DFT results

| compound | system | method | remark | result |
|---|---|---|---|---|
| rupture of the Ge–H bond in GeH(GeH3)2-H (a cluster representing germanium) on reaction with NH2O⁻ in aqueous medium | 3 additional explicit water molecules, 1 M etchant, direct pathway without adduct formation | ωB97M-V/C-PCM//B3LYP-D4 | this method missed its lab check; ωB97M-V's barriers for Ge and SiGe are far above those from measured etch rates | ΔG‡ at 25 °C (maximum rise in G from the reactants or any prior minimum) 119.1 kJ mol⁻¹; log10 of the pseudo-first-order Eyring rate constant per bond in s⁻¹ at 25 °C and 1 mol/L etchant -8.1 |
| isolated neutral Ca–Zn diatomic system | lowest-energy electronic solution found, classical scattering integral over the repulsive part of the pair potential, energy as E_CM | scalar-relativistic r2SCAN | not checked against measurements | momentum-transfer cross section at 100 eV 3.45 Å²; momentum-transfer cross section at 300 eV 2.00 Å²; momentum-transfer cross section at 1000 eV 1.03 Å²; momentum-transfer cross section at 3000 eV 0.519 Å² |